Computed values

With HSE, we obtain for H interstitial in amorphous In-W-O (In:W = 5:1) (independent structural model 2 with 165 atoms) (remark: a learned potential made the glass; the activation energy is too high, to judge by measurements on In-Ga-Zn oxides) a long-range migration barrier from the deepest site (charge +1) of 1.71 eV.
Calculations on amorphous indium gallium tin oxide (In:Ga:Sn = 4:1:1 in atomic ratio) with interstitial hydrogen (independent structural model 5 with 155 atoms) with DD-PBE0 (remark: a learned potential made the glass; the activation energy is too high, to judge by measurements on In-Ga-Zn oxides) yield a long-range migration barrier from the deepest site (charge +1) of 1.43 eV.
Calculations on H interstitial in amorphous In-Si-O (In:Si = 14:1) (independent structural model 5 with 152 atoms) with HSE (remark: a learned potential made the glass; the activation energy is too high, to judge by measurements on In-Ga-Zn oxides) yield a long-range migration barrier from the deepest site (charge +1) of 1.36 eV.
Calculations on H interstitial in amorphous In-Hf-O (In:Hf = 5:1) (mean value over samples) with HSE06 (relaxed in HSE06) (remark: a learned potential made the glass; the activation energy is too high, to judge by measurements on In-Ga-Zn oxides) yield a long-range migration barrier from the deepest site (charge +1) of 1.35 eV.
With HSE, we obtain for amorphous indium gallium zinc oxide (In:Ga:Zn = 10:1:1 in atomic ratio) with interstitial hydrogen (independent structural model 2 with 177 atoms) (remark: a learned potential made the glass; the activation energy is too high, to judge by measurements) a long-range migration barrier from the deepest site (charge +1) of 1.50 eV.
Calculations on amorphous indium tin zinc oxide (In:Sn:Zn = 1:1:1 in atomic ratio) with interstitial hydrogen (mean value over samples) with HSE (remark: a learned potential made the glass; the activation energy is too high, to judge by measurements on In-Ga-Zn oxides) yield a long-range migration barrier from the deepest site (charge +1) of 1.42 eV.
Calculations on amorphous indium hafnium zinc oxide (In:Hf:Zn = 3:1:2 in atomic ratio) with interstitial hydrogen (independent structural model 3 with 145 atoms) with HSE (remark: a learned potential made the glass; the activation energy is too high, to judge by measurements on In-Ga-Zn oxides) yield a long-range migration barrier from the deepest site (charge +1) of 1.27 eV.
Calculations on V_O in amorphous In-Zn-O (In:Zn = 1:1 at. ratio) (independent structural model 6 with 162 atoms) with HISS (remark: a learned potential made the glass; not checked against measurements) yield a long-range migration barrier from the deepest site (charge +2) of 1.48 eV.